DFT results

PBEsol predicts that BaSrMgTe3 (space group Cmcm) (remark: without LO-TO splitting) has a top optical phonon of 266 cm-1. HSE06 predicts that rhombohedral Zn₄Cd₃Se₇ (space group R3m) has a calculated band gap of 1.72 eV. PBEsol predicts that rhombohedral NiPdGe₂Si₂ (space group R3̄m) has a lowest optical phonon at the zone centre (negative if imaginary) of 57.79 cm⁻¹. rVV10 gives Zr2IClBr4 (space group Pm) a density of states within about 0.4 eV of the Fermi level of 0.630 states/eV per atom, a shear modulus (Hill average) of 8.97 GPa, a Young's modulus (Hill average) of 22.59 GPa, a highest zone-centre vibration of the computed cell of 286.3 cm⁻¹, an energy of mixing from ZrIBr2 and ZrClBr2 in the Ama2 structure of 2.402 meV/atom and a Poisson's ratio (Hill average) of 0.260. LDA (VWN) gives CuAlTe2 (space group R3m) a density of states within about 0.2 eV of the Fermi level of 0.099 states/eV per atom. PBEsol predicts that cubic Cu₇Pd (space group Fm3̄m) has a density of states within about 0.2 eV of the Fermi level of 0.297 states/eV per atom, a shear modulus (Hill average) of 64.19 GPa, a Young's modulus (Hill average) of 171.4 GPa, an elastic constant C11 of 221.2 GPa, an elastic constant C12 of 149.4 GPa and an elastic constant C44 of 94.73 GPa. r²SCAN predicts that monoclinic SrO₂ (space group C2/c) has a mean lattice thermal conductivity at 300 K of 4.146 W/(m K) and a mean lattice thermal conductivity at 300 K with a single isotope of each element of 4.153 W/(m K). vdW-DF-cx+U gives EuMn2Bi2 (space group P-3m1) (remark: not the ground state) a net moment of 3.13 μB/atom. PBEsol predicts that trigonal GeSi₆C (space group P3m1) has a volume of 17.8 Å³/atom. r²SCAN predicts that Hf4PtZn (space group P4/mmm) has a density of states within about 0.2 eV of the Fermi level of 0.590 states/eV per atom, a Drude plasma energy (mean over directions) of 3.852 eV, a Drude plasma energy (in the basal plane) of 4.084 eV, a Drude plasma energy (along c) of 3.342 eV, a resistivity times mean free path, ρλ (mean over directions) of 15.50 10⁻¹⁶ Ω m² and a resistivity times mean free path, ρλ (in the basal plane) of 14.00 10⁻¹⁶ Ω m². r²SCAN gives InGaSSe2 (space group Cc) a volume of 30.7 Å³/atom. PBEsol gives monoclinic LiTa₂ (space group P2₁/m) (at 20 GPa) a lowest optical phonon at the zone centre (negative if imaginary) of 68.27 cm⁻¹.